DFT results

crystal; space group; case; functional; density of states within about 0.4 eV of the Fermi energy [states/eV per atom]
La-Pd-Cu-Al compound La₃Pd₂CuAl₃; P31m; Y atom occupying a La lattice site, 1 in 9; HSE06; 0.428